Simulation summary

At the DFT-LDA level, Co$_2$Cu$_3$ in No. 166 (ε$_{biax}$ = +1.5% in the (0001) plane) shows a density of electronic states g(E) within roughly 0.2 eV on either side of the Fermi level of 0.980 states/eV per atom, an electron spin polarization in an energy window around E$_F$ of -61.04 % and a largest on-site spin moment of 1.454 μ_B.
According to r2SCAN0, PbSi4C5 in I-4m2 has a computed smallest direct gap of 2.592 eV.
According to PET-OMAD-S+D3(BJ) (machine-learned potential), Ga$_7$P$_4$As$_2$Sb in No. 160 (remark: without LO-TO splitting) has a top zone-centre optical mode of 376 cm⁻¹.
At the DFT-LDA level, TaTi$_2$SnSe$_8$ in No. 10 (remark: doubtful: it includes the strain energy of another functional's geometry) shows a ΔE$_f$ of -0.8 eV/atom.
At the DFT (PBE) level, LiPO$_2$ in No. 99 shows a harmonic mean of the directional hole effective masses of 0.895 m₀.
According to DFT (PBEsol), ordered Al$_{0.5}$Ga$_{0.5}$P in No. 115 has a V/N of 21 Å³/atom.
According to DFT (PBE), SrFeNO$_2$ in No. 123 ((001) plane strained biaxially by +2%, remaining dimensions unchanged) has a mean nearest-neighbour distance of 2.077 Å, a minimum distance from N to its nearest neighbors of 1.796 Å and a longest N–neighbour distance in the first coordination sphere of 1.796 Å.
According to MACE-MPA-0 (machine-learned potential), PtFeCoNi in No. 25 has a lowest optical phonon frequency at Γ (imaginary shown as negative) of 103.0 cm⁻¹.